compound & symmetry & method & volume per atom [Å3/atom] \\
\hline
GeSb2Te4 & R3m & LDA & 29.8 \\